Calculations on Ga6 In6 S2 Se9 Te1 [P31m] with r²SCAN+D3(BJ) (remark: doubtful: it includes the strain energy of another functional's geometry) yield a mixing enthalpy with respect to P3m1 In2Ga2SSe3 and P3m1 In2Ga2TeSe3 of -5.316 meV per atom.